DFT results

| Crystal | Symmetry | Case | Functional | Surface energy σ [J/m²] |
|---|---|---|---|---|
| ReHfK₂O₆ | R3̄m | (112̄0)-oriented surface | r²SCAN+rVV10 | 0.95 |